Relaxed structures from a DFT study of SiH4 adsorbed on Mo(110) precovered with 1.7 acac per nm²

They can include metastable forms and reference structures, such as a clean host or a free molecule. Learned potentials proposed many of the starting structures, and made any amorphous part.

A slab (C15H25Mo100O6Si), relaxed in rev-vdW-DF2 with the first 50 atoms held:
147
Lattice="13.6343 0 0 -4.5448 12.8545 0 0 0 25" pbc="T T F"
Mo 0 0 6
Mo 2.727 0 6
Mo 5.454 0 6
Mo 8.181 0 6
Mo 10.907 0 6
Mo -0.909 2.571 6
Mo 1.818 2.571 6
Mo 4.545 2.571 6
Mo 7.272 2.571 6
Mo 9.998 2.571 6
Mo -1.818 5.142 6
Mo 0.909 5.142 6
Mo 3.636 5.142 6
Mo 6.363 5.142 6
Mo 9.089 5.142 6
Mo -2.727 7.713 6
Mo 0 7.713 6
Mo 2.727 7.713 6
Mo 5.454 7.713 6
Mo 8.181 7.713 6
Mo -3.636 10.284 6
Mo -0.909 10.284 6
Mo 1.818 10.284 6
Mo 4.545 10.284 6
Mo 7.272 10.284 6
Mo 0.909 1.286 8.226
Mo 3.636 1.286 8.226
Mo 6.363 1.286 8.226
Mo 9.089 1.286 8.226
Mo 11.816 1.286 8.226
Mo 0 3.856 8.226
Mo 2.727 3.856 8.226
Mo 5.454 3.856 8.226
Mo 8.181 3.856 8.226
Mo 10.907 3.856 8.226
Mo -0.909 6.427 8.226
Mo 1.818 6.427 8.226
Mo 4.545 6.427 8.226
Mo 7.272 6.427 8.226
Mo 9.999 6.427 8.226
Mo -1.818 8.998 8.226
Mo 0.909 8.998 8.226
Mo 3.636 8.998 8.226
Mo 6.363 8.998 8.226
Mo 9.089 8.998 8.226
Mo -2.727 11.569 8.226
Mo 0 11.569 8.226
Mo 2.727 11.569 8.226
Mo 5.454 11.569 8.226
Mo 8.181 11.569 8.226
Mo -0.898 2.598 10.416
Mo 1.835 2.568 10.433
Mo 4.558 2.577 10.397
Mo 3.656 5.14 10.433
Mo 11.802 5.136 10.424
Mo 6.37 5.165 10.426
Mo 8.21 7.731 10.433
Mo -0.915 10.284 10.425
Mo 1.812 10.293 10.448
Mo 4.535 10.278 10.433
Mo 9.994 10.284 10.431
Mo 10.875 0.002 10.5
Mo 7.278 2.592 10.451
Mo 9.988 2.556 10.509
Mo 9.091 5.129 10.478
Mo 0.904 5.164 10.453
Mo -0.019 7.704 10.464
Mo 2.72 7.715 10.47
Mo 5.467 7.721 10.457
Mo 10.907 7.683 10.485
Mo 7.248 10.289 10.468
Mo -1.805 12.837 10.485
Mo 3.618 12.841 10.468
Mo 9.086 12.846 10.451
Mo 0.898 12.85 10.496
Mo 0.875 1.306 12.583
Mo 3.611 1.388 12.645
Mo -0.001 3.849 12.552
Mo 8.129 3.849 12.642
Mo 2.707 3.88 12.559
Mo 5.469 3.872 12.586
Mo 1.88 6.378 12.611
Mo 7.332 6.447 12.624
Mo 3.633 9.034 12.588
Mo 6.305 9.047 12.6
Mo 9.052 9.042 12.603
Mo -1.894 9.072 12.597
Mo 2.715 11.47 12.625
Mo 8.245 11.549 12.596
Mo 6.313 1.253 12.659
Mo 8.984 1.266 12.711
Mo 11.939 1.295 12.676
Mo 10.945 3.808 12.677
Mo -0.922 6.324 12.721
Mo 4.479 6.493 12.686
Mo 10.041 6.451 12.662
Mo 0.824 8.95 12.679
Mo 0.005 11.462 12.675
Mo -2.731 11.618 12.681
Mo 5.472 11.611 12.677
H 7.628 8.091 13.685
O 0.537 7.044 14.101
O 9.938 0.216 14.28
O 8.868 2.759 14.27
O -2.224 6.872 14.323
O 1.442 11.773 14.274
O -1.307 12.014 14.262
H 5.361 3.952 14.453
Si 6.023 5.482 14.509
H 4.544 6.331 14.545
C 6.07 0.269 14.687
C 3.435 0.501 14.668
C 11.143 0.828 14.695
C 10.118 3.272 14.698
C -2.141 8.226 14.699
C 4.801 0.984 14.759
C 11.181 2.279 14.801
C 0.485 8.303 14.752
C -0.854 8.841 14.862
H 9.384 8.415 15.203
H 4.872 1.924 15.313
H 1.406 0.768 15.351
H 12.05 2.632 15.364
H -0.891 9.809 15.371
H 7.508 11.834 15.365
H 9.256 5.059 15.542
H 2.479 8.143 15.54
C 10.378 8.651 15.625
H 3.449 12.841 15.635
C 11.875 0.007 15.73
C 2.436 0.956 15.704
C 7.029 0.471 15.838
C 9.984 4.279 15.815
H -3.212 9.73 15.827
H 2.538 2.032 15.902
C 1.487 8.502 15.854
H 12.844 0.459 15.979
H 7.217 1.543 15.997
H 10.948 4.77 16.008
H 6.195 5.469 16.001
H 1.566 9.574 16.087
H 2.583 0.401 16.65
H 10.459 8.103 16.583
H 9.642 3.784 16.743
H 6.724 12.793 16.653
H 6.601 0.045 16.765
H 1.186 7.961 16.769

A slab (C15H25Mo100O6Si), relaxed in rev-vdW-DF2 with the first 50 atoms held:
147
Lattice="13.6343 0 0 -4.5448 12.8545 0 0 0 25" pbc="T T F"
Mo 0 0 6
Mo 2.727 0 6
Mo 5.454 0 6
Mo 8.181 0 6
Mo 10.907 0 6
Mo -0.909 2.571 6
Mo 1.818 2.571 6
Mo 4.545 2.571 6
Mo 7.272 2.571 6
Mo 9.998 2.571 6
Mo -1.818 5.142 6
Mo 0.909 5.142 6
Mo 3.636 5.142 6
Mo 6.363 5.142 6
Mo 9.089 5.142 6
Mo -2.727 7.713 6
Mo 0 7.713 6
Mo 2.727 7.713 6
Mo 5.454 7.713 6
Mo 8.181 7.713 6
Mo -3.636 10.284 6
Mo -0.909 10.284 6
Mo 1.818 10.284 6
Mo 4.545 10.284 6
Mo 7.272 10.284 6
Mo 0.909 1.286 8.226
Mo 3.636 1.286 8.226
Mo 6.363 1.286 8.226
Mo 9.089 1.286 8.226
Mo 11.816 1.286 8.226
Mo 0 3.856 8.226
Mo 2.727 3.856 8.226
Mo 5.454 3.856 8.226
Mo 8.181 3.856 8.226
Mo 10.907 3.856 8.226
Mo -0.909 6.427 8.226
Mo 1.818 6.427 8.226
Mo 4.545 6.427 8.226
Mo 7.272 6.427 8.226
Mo 9.999 6.427 8.226
Mo -1.818 8.998 8.226
Mo 0.909 8.998 8.226
Mo 3.636 8.998 8.226
Mo 6.363 8.998 8.226
Mo 9.089 8.998 8.226
Mo -2.727 11.569 8.226
Mo 0 11.569 8.226
Mo 2.727 11.569 8.226
Mo 5.454 11.569 8.226
Mo 8.181 11.569 8.226
Mo 8.18 0.034 10.42
Mo 4.538 2.528 10.437
Mo 3.634 5.117 10.449
Mo 6.351 5.131 10.426
Mo -1.808 5.163 10.434
Mo 0.911 5.155 10.424
Mo -0.018 7.72 10.442
Mo 8.191 7.701 10.427
Mo -0.899 10.296 10.401
Mo 4.536 10.299 10.449
Mo 7.29 10.276 10.446
Mo -1.798 12.845 10.442
Mo 6.356 12.848 10.432
Mo 5.476 0.001 10.478
Mo 1.796 2.588 10.475
Mo 7.288 2.586 10.451
Mo 10.017 2.564 10.495
Mo 12.716 2.555 10.512
Mo 9.083 5.127 10.456
Mo 2.736 7.713 10.471
Mo 5.453 7.72 10.463
Mo 10.884 7.72 10.483
Mo -3.624 10.266 10.495
Mo 1.826 10.287 10.479
Mo -4.522 12.849 10.477
Mo 5.496 11.539 12.542
Mo 0.941 1.221 12.639
Mo 3.591 1.286 12.59
Mo 6.431 1.252 12.649
Mo 9.121 1.332 12.627
Mo 5.453 3.832 12.619
Mo 2.713 3.876 12.596
Mo 8.138 3.869 12.62
Mo -0.858 6.399 12.553
Mo 1.804 6.361 12.555
Mo 7.273 6.416 12.589
Mo 0.865 8.997 12.615
Mo 6.313 8.978 12.553
Mo 8.105 11.519 12.613
Mo 11.837 1.148 12.714
Mo -0.038 3.873 12.72
Mo 10.868 3.976 12.661
Mo 10.068 6.446 12.668
Mo 4.467 6.455 12.685
Mo 8.983 8.933 12.695
Mo -1.708 9.027 12.656
Mo 3.596 8.97 12.735
Mo -2.711 11.525 12.717
Mo -0.004 11.552 12.652
Mo 2.811 11.583 12.678
H 4.036 2.984 13.699
O 4.961 0.374 14.052
O -0.356 1.563 14.25
O 8.863 10.429 14.228
O 10.51 1.694 14.275
O 9.955 7.901 14.276
O 2.232 8.993 14.34
Si 5.957 5.397 14.498
H 4.615 6.496 14.534
H 7.21 6.52 14.455
C 1.565 11.268 14.478
C 1.701 12.742 14.537
C 2.672 10.302 14.629
C -0.313 2.91 14.704
C 10.67 3.035 14.68
C -2.475 8.521 14.672
C -3.548 10.948 14.719
C 12.017 3.564 14.8
C -2.459 9.974 14.78
H 0.563 10.887 14.813
H 8.606 3.279 15.289
H -1.524 6.694 15.321
H -1.588 4.49 15.382
H -1.608 10.332 15.368
H 6.585 1.719 15.629
H 1.642 2.701 15.591
C 9.623 3.483 15.672
C -1.703 7.719 15.691
H 4.387 9.564 15.698
H 9.149 12.631 15.693
C 6.696 0.632 15.773
C 3.611 10.336 15.812
C 0.652 3.105 15.851
H 9.701 4.561 15.873
H -0.725 8.175 15.897
H 4.115 11.308 15.895
C -3.736 11.858 15.908
H 7.755 0.428 15.981
H 6.004 5.221 15.988
H 0.768 4.175 16.075
H -2.789 12.36 16.158
H 6.094 0.331 16.65
H 9.739 2.932 16.625
H -2.275 7.647 16.636
H 3.058 10.139 16.749
H 0.286 2.591 16.76
H 9.57 11.272 16.786

A slab (C15H25Mo100O6Si), relaxed in rev-vdW-DF2 with the first 50 atoms held:
147
Lattice="13.6343 0 0 -4.5448 12.8545 0 0 0 25" pbc="T T F"
Mo 0 0 6
Mo 2.727 0 6
Mo 5.454 0 6
Mo 8.181 0 6
Mo 10.907 0 6
Mo -0.909 2.571 6
Mo 1.818 2.571 6
Mo 4.545 2.571 6
Mo 7.272 2.571 6
Mo 9.998 2.571 6
Mo -1.818 5.142 6
Mo 0.909 5.142 6
Mo 3.636 5.142 6
Mo 6.363 5.142 6
Mo 9.089 5.142 6
Mo -2.727 7.713 6
Mo 0 7.713 6
Mo 2.727 7.713 6
Mo 5.454 7.713 6
Mo 8.181 7.713 6
Mo -3.636 10.284 6
Mo -0.909 10.284 6
Mo 1.818 10.284 6
Mo 4.545 10.284 6
Mo 7.272 10.284 6
Mo 0.909 1.286 8.226
Mo 3.636 1.286 8.226
Mo 6.363 1.286 8.226
Mo 9.089 1.286 8.226
Mo 11.816 1.286 8.226
Mo 0 3.856 8.226
Mo 2.727 3.856 8.226
Mo 5.454 3.856 8.226
Mo 8.181 3.856 8.226
Mo 10.907 3.856 8.226
Mo -0.909 6.427 8.226
Mo 1.818 6.427 8.226
Mo 4.545 6.427 8.226
Mo 7.272 6.427 8.226
Mo 9.999 6.427 8.226
Mo -1.818 8.998 8.226
Mo 0.909 8.998 8.226
Mo 3.636 8.998 8.226
Mo 6.363 8.998 8.226
Mo 9.089 8.998 8.226
Mo -2.727 11.569 8.226
Mo 0 11.569 8.226
Mo 2.727 11.569 8.226
Mo 5.454 11.569 8.226
Mo 8.181 11.569 8.226
Mo -0.882 2.595 10.419
Mo 4.563 2.572 10.397
Mo 3.643 5.138 10.446
Mo 11.803 5.136 10.42
Mo 6.366 5.161 10.417
Mo 8.201 7.722 10.444
Mo -0.911 10.289 10.416
Mo 4.54 10.262 10.437
Mo 9.995 10.261 10.44
Mo -0.002 0.003 10.46
Mo 2.724 0.005 10.481
Mo 5.449 0.011 10.472
Mo 10.878 0.004 10.486
Mo 1.844 2.573 10.454
Mo 7.287 2.59 10.452
Mo 9.987 2.558 10.505
Mo 9.088 5.129 10.482
Mo 0.901 5.166 10.452
Mo -0.023 7.712 10.48
Mo 2.707 7.723 10.479
Mo 5.463 7.71 10.462
Mo 10.913 7.68 10.491
Mo 1.799 10.29 10.462
Mo 7.252 10.289 10.465
Mo 3.625 12.826 10.457
Mo 0 3.841 12.541
Mo 6.32 1.231 12.618
Mo 8.104 3.821 12.64
Mo 2.686 3.915 12.574
Mo 5.435 3.852 12.588
Mo 1.855 6.387 12.62
Mo 7.331 6.438 12.639
Mo 3.629 9.024 12.602
Mo 6.322 9.017 12.585
Mo 9.038 9.017 12.583
Mo -1.881 9.111 12.645
Mo -2.743 11.541 12.637
Mo -0.034 11.518 12.645
Mo 2.761 11.494 12.577
Mo 8.168 11.525 12.559
Mo 0.879 1.252 12.714
Mo 3.63 1.339 12.669
Mo 8.984 1.255 12.704
Mo 11.922 1.292 12.652
Mo 10.93 3.808 12.669
Mo -0.934 6.315 12.719
Mo 4.462 6.504 12.664
Mo 10.027 6.47 12.662
Mo 0.821 8.972 12.733
Mo 5.467 11.61 12.687
O 1.428 12.438 14.037
O 0.511 6.997 14.127
O 9.9 0.204 14.303
O 8.807 2.716 14.28
O -2.247 6.822 14.325
O 1.395 0.032 14.351
H 5.023 3.949 14.365
H 7.098 6.797 14.413
C 3.763 0.086 14.487
C 5.126 0.658 14.533
Si 5.998 5.409 14.487
H 4.621 6.393 14.533
C 2.514 0.844 14.642
C 11.114 0.823 14.675
C 10.059 3.256 14.671
C -2.176 8.181 14.693
C 11.146 2.278 14.756
C 0.459 8.249 14.788
H -0.841 11.853 14.773
C -0.885 8.785 14.897
H 9.337 8.36 15.142
H 12.01 2.643 15.321
H 7.457 11.831 15.358
H 9.183 5.019 15.549
H -0.928 9.716 15.469
H 6.764 1.636 15.561
H 2.439 8.067 15.61
C 10.319 8.603 15.595
C 11.889 0.024 15.694
C 5.725 1.322 15.75
H 1.313 2.301 15.674
H 12.894 0.438 15.849
C 2.265 1.765 15.812
C 9.931 4.252 15.8
H -3.284 9.682 15.798
H 3.057 2.519 15.902
C 1.436 8.395 15.922
H 5.151 2.218 16.018
H 10.889 4.762 15.975
H 6.158 5.262 15.967
H 1.499 9.45 16.227
H 5.716 0.623 16.606
H 10.372 8.053 16.555
H 11.347 0.011 16.659
H 9.62 3.743 16.731
H 2.213 1.19 16.757
H 1.121 7.795 16.796

A slab (C15H25Mo100O6Si), relaxed in rev-vdW-DF2 with the first 50 atoms held:
147
Lattice="13.6343 0 0 -4.5448 12.8545 0 0 0 25" pbc="T T F"
Mo 0 0 6
Mo 2.727 0 6
Mo 5.454 0 6
Mo 8.181 0 6
Mo 10.907 0 6
Mo -0.909 2.571 6
Mo 1.818 2.571 6
Mo 4.545 2.571 6
Mo 7.272 2.571 6
Mo 9.998 2.571 6
Mo -1.818 5.142 6
Mo 0.909 5.142 6
Mo 3.636 5.142 6
Mo 6.363 5.142 6
Mo 9.089 5.142 6
Mo -2.727 7.713 6
Mo 0 7.713 6
Mo 2.727 7.713 6
Mo 5.454 7.713 6
Mo 8.181 7.713 6
Mo -3.636 10.284 6
Mo -0.909 10.284 6
Mo 1.818 10.284 6
Mo 4.545 10.284 6
Mo 7.272 10.284 6
Mo 0.909 1.286 8.226
Mo 3.636 1.286 8.226
Mo 6.363 1.286 8.226
Mo 9.089 1.286 8.226
Mo 11.816 1.286 8.226
Mo 0 3.856 8.226
Mo 2.727 3.856 8.226
Mo 5.454 3.856 8.226
Mo 8.181 3.856 8.226
Mo 10.907 3.856 8.226
Mo -0.909 6.427 8.226
Mo 1.818 6.427 8.226
Mo 4.545 6.427 8.226
Mo 7.272 6.427 8.226
Mo 9.999 6.427 8.226
Mo -1.818 8.998 8.226
Mo 0.909 8.998 8.226
Mo 3.636 8.998 8.226
Mo 6.363 8.998 8.226
Mo 9.089 8.998 8.226
Mo -2.727 11.569 8.226
Mo 0 11.569 8.226
Mo 2.727 11.569 8.226
Mo 5.454 11.569 8.226
Mo 8.181 11.569 8.226
Mo -0.898 2.598 10.416
Mo 1.835 2.567 10.433
Mo 4.559 2.577 10.396
Mo 3.656 5.14 10.432
Mo 11.802 5.136 10.424
Mo 6.371 5.165 10.427
Mo 8.21 7.73 10.433
Mo -0.915 10.284 10.425
Mo 1.812 10.292 10.448
Mo 4.535 10.278 10.433
Mo 9.994 10.284 10.431
Mo 10.875 0.002 10.5
Mo 7.278 2.592 10.451
Mo 9.987 2.556 10.509
Mo 9.091 5.129 10.478
Mo 0.904 5.163 10.453
Mo -0.019 7.703 10.464
Mo 2.72 7.715 10.47
Mo 5.467 7.721 10.457
Mo 10.907 7.683 10.485
Mo 7.248 10.289 10.468
Mo -1.805 12.837 10.485
Mo 3.618 12.841 10.468
Mo 9.086 12.846 10.451
Mo 0.899 12.85 10.496
Mo 0.876 1.306 12.583
Mo 3.611 1.388 12.646
Mo -0.001 3.849 12.552
Mo 8.129 3.848 12.643
Mo 2.708 3.88 12.558
Mo 5.469 3.872 12.586
Mo 1.879 6.378 12.609
Mo 7.333 6.447 12.624
Mo 3.633 9.034 12.587
Mo 6.305 9.047 12.599
Mo 9.052 9.042 12.603
Mo -1.892 9.072 12.595
Mo 2.714 11.47 12.625
Mo 8.244 11.549 12.596
Mo 6.313 1.253 12.66
Mo 8.984 1.266 12.712
Mo 11.94 1.296 12.675
Mo 10.944 3.81 12.677
Mo -0.923 6.325 12.721
Mo 4.48 6.493 12.685
Mo 10.042 6.451 12.664
Mo 0.827 8.95 12.678
Mo 0.005 11.46 12.674
Mo -2.731 11.618 12.68
Mo 5.473 11.611 12.677
H 7.629 8.092 13.686
O 0.538 7.038 14.101
O 9.939 0.216 14.28
O 8.868 2.758 14.271
O -2.223 6.878 14.324
O 1.442 11.767 14.275
O -1.307 12.01 14.262
H 5.362 3.952 14.453
Si 6.023 5.483 14.509
H 4.543 6.333 14.544
C 6.071 0.263 14.687
C 3.436 0.497 14.668
C 11.145 0.829 14.695
C 10.118 3.272 14.698
C -2.133 8.234 14.698
C 4.803 0.98 14.758
C 11.181 2.28 14.8
C 0.493 8.298 14.751
C -0.843 8.842 14.861
H 9.393 8.434 15.204
H 4.875 1.919 15.313
H 1.409 0.757 15.359
H 12.05 2.634 15.363
H -0.875 9.811 15.369
H 7.513 11.836 15.364
H 9.252 5.055 15.544
H 2.486 8.124 15.537
C 10.389 8.667 15.624
H 3.449 12.834 15.635
C 11.878 0.009 15.729
C 2.439 0.951 15.707
C 7.03 0.464 15.838
C 9.982 4.277 15.816
H -3.195 9.746 15.822
H 2.538 2.027 15.904
C 1.497 8.491 15.852
H 12.847 0.462 15.978
H 7.218 1.536 15.999
H 10.945 4.772 16.009
H 6.195 5.471 16.001
H 1.583 9.563 16.085
H 10.468 8.122 16.584
H 2.593 0.397 16.654
H 9.642 3.781 16.744
H 6.727 12.793 16.651
H 6.601 0.037 16.765
H 1.193 7.952 16.768

A slab (C15H25Mo100O6Si), relaxed in rev-vdW-DF2 with the first 50 atoms held:
147
Lattice="13.6343 0 0 -4.5448 12.8545 0 0 0 27.5" pbc="T T F"
Mo 0 0 6
Mo 2.727 0 6
Mo 5.454 0 6
Mo 8.181 0 6
Mo 10.907 0 6
Mo -0.909 2.571 6
Mo 1.818 2.571 6
Mo 4.545 2.571 6
Mo 7.272 2.571 6
Mo 9.998 2.571 6
Mo -1.818 5.142 6
Mo 0.909 5.142 6
Mo 3.636 5.142 6
Mo 6.363 5.142 6
Mo 9.089 5.142 6
Mo -2.727 7.713 6
Mo 0 7.713 6
Mo 2.727 7.713 6
Mo 5.454 7.713 6
Mo 8.181 7.713 6
Mo -3.636 10.284 6
Mo -0.909 10.284 6
Mo 1.818 10.284 6
Mo 4.545 10.284 6
Mo 7.272 10.284 6
Mo 0.909 1.286 8.226
Mo 3.636 1.286 8.226
Mo 6.363 1.286 8.226
Mo 9.089 1.286 8.226
Mo 11.816 1.286 8.226
Mo 0 3.856 8.226
Mo 2.727 3.856 8.226
Mo 5.454 3.856 8.226
Mo 8.181 3.856 8.226
Mo 10.907 3.856 8.226
Mo -0.909 6.427 8.226
Mo 1.818 6.427 8.226
Mo 4.545 6.427 8.226
Mo 7.272 6.427 8.226
Mo 9.999 6.427 8.226
Mo -1.818 8.998 8.226
Mo 0.909 8.998 8.226
Mo 3.636 8.998 8.226
Mo 6.363 8.998 8.226
Mo 9.089 8.998 8.226
Mo -2.727 11.569 8.226
Mo 0 11.569 8.226
Mo 2.727 11.569 8.226
Mo 5.454 11.569 8.226
Mo 8.181 11.569 8.226
Mo 2.758 0.01 10.442
Mo 5.473 0.006 10.442
Mo 12.698 2.548 10.418
Mo 1.81 2.575 10.446
Mo 9.995 2.552 10.431
Mo 3.614 5.143 10.436
Mo 0.01 7.725 10.424
Mo 2.726 7.686 10.414
Mo 8.168 7.696 10.429
Mo 10.895 7.683 10.421
Mo -4.536 12.842 10.448
Mo 6.354 12.848 10.44
Mo 4.559 2.577 10.455
Mo 7.277 2.576 10.461
Mo -1.807 5.137 10.501
Mo 9.1 5.115 10.463
Mo 0.889 5.153 10.498
Mo 6.348 5.156 10.477
Mo 5.453 7.725 10.5
Mo -3.622 10.293 10.478
Mo -0.919 10.308 10.468
Mo 1.825 10.294 10.456
Mo 4.571 10.275 10.5
Mo 7.286 10.294 10.468
Mo 3.644 12.848 10.468
Mo 0.967 8.991 12.539
Mo 0.943 1.32 12.561
Mo 3.652 1.299 12.565
Mo 6.354 1.265 12.595
Mo 9.092 1.275 12.576
Mo 11.81 1.25 12.551
Mo 2.793 3.842 12.581
Mo 5.483 3.844 12.605
Mo 8.148 3.843 12.594
Mo 7.349 6.426 12.626
Mo 9.952 6.471 12.601
Mo -1.762 8.944 12.612
Mo 9.149 8.995 12.65
Mo 2.666 11.606 12.61
Mo 8.185 11.642 12.606
Mo 0.013 3.731 12.666
Mo 10.937 3.814 12.699
Mo 1.803 6.338 12.655
Mo 4.502 6.439 12.704
Mo -0.918 6.55 12.71
Mo 3.51 8.972 12.658
Mo 6.46 9.021 12.699
Mo 0.001 11.54 12.68
Mo 5.415 11.536 12.667
Mo -2.738 11.697 12.714
O 11.244 6.114 14.219
O 6.551 7.502 14.234
O -1.41 11.059 14.237
O 9.453 11.246 14.237
O 0.376 5.994 14.288
O 5.499 10.059 14.268
C 0.202 4.648 14.686
C 11.187 4.77 14.688
C 5.305 7.001 14.7
C 4.298 9.453 14.691
C -1.597 9.729 14.675
C 9.4 9.903 14.692
C -1.145 4.118 14.803
C 4.249 8.006 14.796
C -2.949 9.224 14.769
H 2.261 4.408 15.307
H 10.639 8.261 15.29
H 0.456 9.471 15.269
H 3.383 11.308 15.347
H 12.457 3.186 15.376
H 3.379 7.663 15.367
H 9.231 5.015 15.564
H 6.172 5.238 15.591
H 7.463 10.148 15.621
C 1.243 4.194 15.681
C -0.557 9.269 15.663
C 3.563 10.282 15.715
C 10.219 4.61 15.836
H -0.643 8.189 15.848
C 8.442 9.701 15.842
H 1.17 3.114 15.865
C 5.465 6.04 15.854
H 8.29 8.627 16.028
H 2.595 9.83 15.97
H 10.094 3.548 16.093
H 4.501 5.576 16.108
H 1.111 4.729 16.642
H -0.663 9.814 16.619
H 4.17 10.359 16.638
H 10.588 5.147 16.732
H 5.844 6.57 16.747
H 8.85 10.165 16.76
H 7.871 5.908 18.428
H 8.671 3.642 18.804
Si 8.323 4.932 19.46
H 9.521 5.475 20.158
H 7.231 4.71 20.448

A slab (C15H25Mo100O6Si), relaxed in rev-vdW-DF2 with the first 50 atoms held:
147
Lattice="13.6343 0 0 -4.5448 12.8545 0 0 0 27.5" pbc="T T F"
Mo 0 0 6
Mo 2.727 0 6
Mo 5.454 0 6
Mo 8.181 0 6
Mo 10.907 0 6
Mo -0.909 2.571 6
Mo 1.818 2.571 6
Mo 4.545 2.571 6
Mo 7.272 2.571 6
Mo 9.998 2.571 6
Mo -1.818 5.142 6
Mo 0.909 5.142 6
Mo 3.636 5.142 6
Mo 6.363 5.142 6
Mo 9.089 5.142 6
Mo -2.727 7.713 6
Mo 0 7.713 6
Mo 2.727 7.713 6
Mo 5.454 7.713 6
Mo 8.181 7.713 6
Mo -3.636 10.284 6
Mo -0.909 10.284 6
Mo 1.818 10.284 6
Mo 4.545 10.284 6
Mo 7.272 10.284 6
Mo 0.909 1.286 8.226
Mo 3.636 1.286 8.226
Mo 6.363 1.286 8.226
Mo 9.089 1.286 8.226
Mo 11.816 1.286 8.226
Mo 0 3.856 8.226
Mo 2.727 3.856 8.226
Mo 5.454 3.856 8.226
Mo 8.181 3.856 8.226
Mo 10.907 3.856 8.226
Mo -0.909 6.427 8.226
Mo 1.818 6.427 8.226
Mo 4.545 6.427 8.226
Mo 7.272 6.427 8.226
Mo 9.999 6.427 8.226
Mo -1.818 8.998 8.226
Mo 0.909 8.998 8.226
Mo 3.636 8.998 8.226
Mo 6.363 8.998 8.226
Mo 9.089 8.998 8.226
Mo -2.727 11.569 8.226
Mo 0 11.569 8.226
Mo 2.727 11.569 8.226
Mo 5.454 11.569 8.226
Mo 8.181 11.569 8.226
Mo -0.899 2.6 10.413
Mo 1.832 2.566 10.426
Mo 4.564 2.594 10.408
Mo 7.284 2.583 10.443
Mo 11.804 5.136 10.425
Mo 3.639 5.151 10.422
Mo 6.372 5.156 10.441
Mo 5.454 7.714 10.449
Mo -0.915 10.292 10.415
Mo 4.546 10.273 10.438
Mo 9.984 10.279 10.436
Mo 9.088 12.851 10.446
Mo 5.439 0.001 10.503
Mo 10.879 0.003 10.501
Mo 9.989 2.552 10.507
Mo 9.093 5.126 10.476
Mo 0.903 5.165 10.454
Mo -0.021 7.705 10.469
Mo 2.713 7.721 10.469
Mo 8.186 7.709 10.468
Mo 10.903 7.683 10.487
Mo 1.809 10.29 10.452
Mo 7.262 10.291 10.461
Mo -1.806 12.841 10.483
Mo 3.615 12.837 10.473
Mo 0.004 3.854 12.546
Mo 5.454 3.889 12.55
Mo 0.876 1.315 12.581
Mo 2.72 3.886 12.57
Mo 8.103 3.864 12.622
Mo 1.897 6.385 12.609
Mo 4.553 6.439 12.585
Mo 7.298 6.44 12.603
Mo 3.661 9.014 12.579
Mo 6.353 9.022 12.591
Mo 9.045 9.046 12.617
Mo -1.886 9.083 12.583
Mo 2.727 11.467 12.606
Mo 8.247 11.546 12.6
Mo 6.302 1.293 12.669
Mo 8.98 1.256 12.709
Mo 11.944 1.297 12.667
Mo 3.597 1.421 12.668
Mo 10.935 3.817 12.675
Mo -0.942 6.318 12.717
Mo 9.992 6.475 12.664
Mo 0.822 8.959 12.684
Mo 0.01 11.467 12.681
Mo -2.721 11.641 12.677
Mo 5.483 11.602 12.675
O 0.531 7.005 14.103
O 8.898 2.778 14.23
O 1.456 11.848 14.237
O 9.929 0.213 14.284
O -2.246 6.884 14.304
O -1.292 12.025 14.27
C 6.07 0.331 14.696
C 3.432 0.517 14.676
C 11.143 0.818 14.685
C 10.143 3.275 14.693
C -2.144 8.247 14.66
C 0.492 8.269 14.747
C 4.792 1.024 14.78
C 11.194 2.269 14.791
C -0.838 8.839 14.825
H 9.384 8.474 15.161
H -0.863 9.805 15.341
H 1.401 0.736 15.366
H 4.847 1.955 15.353
H 12.067 2.614 15.353
H 7.5 11.819 15.358
H 8.003 0.043 15.62
H 9.269 5.045 15.557
H 2.467 8.09 15.578
C 10.384 8.693 15.589
C 2.426 0.947 15.716
C 7.332 12.85 15.719
C 7.035 0.51 15.844
C 9.997 4.263 15.824
H -3.186 9.77 15.791
H 2.505 2.023 15.922
C 1.469 8.445 15.875
H 12.85 0.442 15.96
H 7.211 1.579 16.033
H 10.958 4.754 16.034
H 1.544 9.512 16.132
H 10.447 8.141 16.546
H 6.73 12.79 16.645
H 2.589 0.389 16.659
H 9.647 3.753 16.741
H 6.618 0.052 16.761
H 1.146 7.886 16.772
H 4.749 1.99 18.379
H 0.48 12.697 19.482
Si 4.585 1.255 19.665
H 3.151 1.279 20.068
H 5.412 1.903 20.72
